Computed values

Calculations on the (110) surface of Ti2CrAg in P4/mmm (4.3 Å film) with MS0 (remark: doubtful: it includes the strain energy of another functional's geometry) yield an E$_{surf}$ of 2.0 J/m2. With HSE06, we obtain for W incorporated on the Cr sublattice (W$_{Cr}$) in chromium iron arsenide CrFeAs in P$\bar{6}$2m (1 in 9) (remark: not the ground state) a density of states within about 0.4 eV of the Fermi energy of 0.255 states/eV per atom, a degree of spin polarisation around E$_{F}$ of -6.36 %, a total magnetization of the cell of 43.74 μB and a maximum atom-resolved spin moment of 3.191 μB. With SevenNet-l3i5 (machine-learned potential), we obtain for Ni incorporated on the Pt sublattice (Ni$_{Pt}$) (site 4 of 5) in intermetallic RuPt$_{12}$Pd$_{3}$ in P4/mmm (1 in 24) a ΔE$_{sub}$ of 0.0 eV. With PBEsol, we obtain for a (100) film of TiIrAu (about 13 Å thick (on the ordered crystal's own axes), with Pt for the outermost Au) (remark: doubtful) a density of states within about 0.2 eV of the Fermi energy of 0.810 states/eV per atom. With r2SCAN, we obtain for the (110) face of intermetallic TiNiZnIn in F$\bar{4}$3m (6.6 Å film) a density of states within about 0.2 eV of the Fermi energy of 0.738 states/eV per atom. Calculations on the (11$\bar{2}$0) face of C$_{2}$InSiZr$_{4}$ in P$\bar{6}$m2 (6.6 Å film) with PBEsol yield a density of states within about 0.2 eV of the Fermi energy of 0.657 states/eV per atom. Calculations on Ru incorporated on the Rh sublattice (Ru$_{Rh}$) in ThCr2Si2-type As$_{2}$BaRh$_{2}$ (25% Ru) with PBEsol yield a density of states within about 0.4 eV of the Fermi energy of 0.549 states/eV per atom. Calculations on the (100) face of hafnium titanium nitride Hf$_{5}$TiN$_{5}$ in C2/m (14.1 Å film) with PBEsol yield a WF of 3.4 eV.